First-principles data

H2 adsorbed on a full inhibitor layer of pivalic acid (bound by tBuCOOH → C5H9O2* + ½ H2; 3.8 per nm²) on bare Ru(0001) (1.57 nm² cell) was studied in r²SCAN+rVV10 (remark: a bond of the adsorbed molecule is much longer than in the gas), where its shortest distance from the molecule's H to the surface's Ru equals 1.73 Å, its elongation of the molecule's most stretched H-H bond on adsorption equals 20 % and its net Bader charge of the adsorbed molecule equals -0.03 e.